Crystal	Case	Functional	Remark	C 1s BE (vs. E_vac of the adsorbate-free surface, one-point calibration to experiment) [eV]
α-cristobalite SiO2(101) with 4.9 Q³ silanols/nm²	C atom (in C6H16HfN2; bonded to 3 H and C; one of 2 alike) of the adsorbed product of the step O-H* + O-Hf(NEtMe)3* → (O)2Hf(NEtMe)2* + HNEtMe (earlier: Hf(NEtMe)4 binds at O-H and loses NEtMe as HNEtMe), at a coverage of 0.61/nm²	PBEsol ΔSCF on r²SCAN+rVV10 geometries	its lab check passed, but had no case like this; the product may have lower forms	290.11